First-principles data

At the CHGNet 0.3.0+D3(BJ) (machine-learned potential) level, LiNbO₃ (lithium niobium oxide) (space group No. 12) (-2.25% biaxial strain in the (010) plane, other dimensions held) shows a strain energy per atom of 2.915 meV/atom and an average in-plane normal stress (+ tensile, − compressive) of -1.748 GPa.

At the AM05 level, SnGeBi₂Te₅ (space group No. 160) (remark: doubtful: it includes the strain energy of another functional's geometry) shows a formation enthalpy of -0.18 eV/atom.